Computed values

Al2CS (space group I-42d, tetragonal) | HSE06 | calculated min. direct gap: 2.520 eV
Cd3ZnSe3Te (space group P3m1, trigonal) | PBEsol (remark: doubtful) | κL,c(300 K): 5.639 W/mK